According to r2SCAN+rVV10, the etch step (*Si)SiF3 + HF(g) → *SiH + SiF4(g) (HF breaking the last Si-Si back bond; once the site has reacted with 2 F2) on Si(111), with one F on each top Si atom (1.15 nm² cell) (remark: an adsorbed atom starts beneath the surface) has a silicon-fluorine distance in the transition-state geometry, for the bond that forms of 1.93 Å, a silicon-hydrogen distance in the transition-state geometry, for the bond that forms of 1.98 Å, a F-H separation at the saddle point (bond broken in the reaction) of 1.07 Å, a Si-Si distance at the transition state, a bond that the reaction breaks of 2.73 Å and a lower-bound estimate of the imaginary harmonic frequency at the transition state of 555 cm^-1.

According to rev-vdW-DF2, the (113) surface of TiSi2 (space group No. 70) (outer planes as cut: Si/Si/Si/Si at depths of 0.0/0.6/0.8/1.4 Å, axes: 4.8 × 8.3 × 8.5 Å) (remark: not checked against measurements) has a surface energy σ (at mid-range chemical potentials) of 2.0 J/m², a surface energy σ (Si-poor limit) of 2.0 J/m² and a surface energy σ (Si-rich limit) of 2.0 J/m².